Computed values

Calculations on the indium gallium aluminum phosphide InGaAlP3 (#44) (lattice fixed to that of InGaAlAs3) with PBE yield a Debye temperature from elastic constants of 370.9 K.
With PET-OMat-S (machine-learned potential), we obtain for ordered AlAs0.875Sb0.125 (#6) a Debye temperature from elastic constants of 368.9 K.
Calculations on MgZn5Se3Te3 (#156) with PBEsol yield a Debye temperature from elastic constants of 231.2 K.
With RPBE, we obtain for the yttrium scandium indium nitride Y2ScInN4 (#10) a Debye temperature from elastic constants of 558.2 K.
Calculations on the Ni-Ag compound NiAg (#166) with EAM (force field) yield a Debye temperature from elastic constants of 271.2 K.
Calculations on the Mo-Pd compound Mo2Pd3 (#63) with EAM (force field) yield a Debye temperature from elastic constants of 218.8 K.
With LDA, we obtain for NaPF4 (#166) a Debye temperature from elastic constants of 322.1 K.
Calculations on the cadmium sodium oxide CdNaO2 (#123) with PBEsol yield a Debye temperature from elastic constants of 395.7 K.
Calculations on TmAg2In (Fm-3m) with PBEsol yield a Debye temperature from elastic constants of 174.4 K.
Calculations on the Ta-Cu compound TaCu (#123) with PBE yield a Debye temperature from elastic constants of 276.3 K.
Calculations on InAlPSb (#160) with r2SCAN yield a Debye temperature from elastic constants of 298.8 K.
Calculations on Ti2N2O (#139) with PBEsol yield a Debye temperature from elastic constants of 509.3 K.
Calculations on ordered Sn0.5Si0.5O2 (#113) (lattice fixed to that of SnGeO4) with PBEsol yield a Debye temperature from elastic constants of 645.5 K.
With LDA, we obtain for nickel (Ni) a Debye temperature from elastic constants of 530.1 K. As measured, it has a Debye temperature of 450 K (calorimetric, low-temperature limit).
Calculations on ordered Mg0.5Zn0.5O (#166) with rigid-ion Morse (force field) yield a Debye temperature from elastic constants of 696.7 K.
Calculations on the Cu-Al compound CuAl3 (#164) with PBEsol yield a Debye temperature from elastic constants of 410.3 K.
Calculations on Sn4CSi3 (#25) with PET-OMat-S (machine-learned potential) yield a Debye temperature from elastic constants of 292.3 K.
With r2SCAN, we obtain for HfZrCN (#123) a Debye temperature from elastic constants of 630.3 K.
With SevenNet-l3i5 (machine-learned potential), we obtain for the barium titanium ruthenium oxide Ba2TiRuO6 (#123) a Debye temperature from elastic constants of 497.9 K.
With PBEsol, we obtain for wurtzite cadmium monosulfide (#186) a Debye temperature from elastic constants of 217.9 K. In experiments on it, the Debye temperature is 215 K (from elastic constants, low-temperature limit, T = 0).
Calculations on Zr3N4 (Fd-3m) with PBEsol yield a Debye temperature from elastic constants of 533.8 K.
Calculations on Li2BiSbF12 (P-1) with PBEsol yield a Debye temperature from elastic constants of 271.7 K.
Calculations on erbium monosulfide (ErS) (#225) with PBE (remark: not the ground state) yield a Debye temperature from elastic constants of 311.8 K.
With PBEsol, we obtain for the Mn-Rh-Lu compound MnRh2Lu (#225) a Debye temperature from elastic constants of 296.3 K.
With PBEsol, we obtain for ordered CdSe0.75Te0.25 (#25) (lattice fixed to that of Hg4Se3Te) a Debye temperature from elastic constants of 178.8 K.
Calculations on CuPt-ordered In0.5Ga0.5Sb (#160) with PBE (remark: doubtful) yield a Debye temperature from elastic constants of 208.1 K.
Calculations on MoSi2-type Ti2Zn with PBE yield a Debye temperature from elastic constants of 389.1 K.
With PET-OMat-S (machine-learned potential), we obtain for ordered In0.8Al0.2Sb (#8) a Debye temperature from elastic constants of 194.8 K.
With PBEsol, we obtain for In2Ga2AsSb3 (Cm) a Debye temperature from elastic constants of 229.1 K.
Calculations on the scandium indium gallium nitride Sc3InGa2N6 (#156) with PBEsol yield a Debye temperature from elastic constants of 645.1 K.
Calculations on GaAl3As4 (Pmm2) with SevenNet-0 (machine-learned potential) yield a Debye temperature from elastic constants of 330.8 K.
With r2SCAN, we obtain for ordered Sn0.125Si0.875 (#115) a Debye temperature from elastic constants of 528.1 K.